formula  functional  instantaneous local moment by DMFT [μB]  lasting local moment by DMFT [μB]
orthorhombic GdTiO3  r2SCAN+DMFT at 600 K, paramagnetic  1.306  0.90